Calculated properties

Task: estimate the r2SCAN+rVV10 result for Zn_3 on Ru(0001)-(2×2)-O (0.25 ML, hcp sites) (lowest flat-lying form) (remark: the slab's magnetism may be an artefact).
Answer: minimum intra-cluster Zn-Zn bond length 2.53 Å, nearest-neighbour distance to surface Ru 2.51 Å, q$_{B}$(cluster) 0.79 e, Hirshfeld net spin population N↑ − N↓ of the cluster 0.0 μB and E$_{adh}$, frozen free-cluster reference (positive = bound) 4.82 eV

Q: What does r2SCAN+rVV10 give for Zn5 adsorbed on single-layer 1T-HfS$_{2}$ (lowest heaped or upright form)?
A: The minimum intra-cluster Zn-Zn bond length is 2.33 Å, the nearest-neighbour distance to surface S is 2.44 Å, the q$_{B}$(cluster) is 1.37 e, the Hirshfeld net spin population N↑ − N↓ of the cluster is 0.0 μB and the E$_{adh}$, frozen free-cluster reference (positive = bound) is 3.23 eV.

Q: What does r2SCAN+rVV10 give for a 2-atom Zn cluster on the bare TaC(100) surface (lowest heaped or upright form)?
A: The minimum intra-cluster Zn-Zn bond length is 2.64 Å, the nearest-neighbour distance to surface Ta is 2.70 Å, the q$_{B}$(cluster) is 0.08 e, the Hirshfeld net spin population N↑ − N↓ of the cluster is 0.0 μB and the E$_{adh}$, frozen free-cluster reference (positive = bound) is 0.93 eV.

Q: What does r2SCAN+rVV10 give for a 5-atom Zn cluster on hydroxylated monoclinic HfO2(-111), with 2.3 terminal OH and 2.3 bridging OH per nm² (lowest flat-lying form) (remark: the flat form isn't level)?
A: The minimum intra-cluster Zn-Zn bond length is 2.41 Å, the nearest-neighbour distance to surface O is 1.97 Å, the q$_{B}$(cluster) is 0.43 e, the Hirshfeld net spin population N↑ − N↓ of the cluster is 0.0 μB and the E$_{adh}$, frozen free-cluster reference (positive = bound) is 2.47 eV.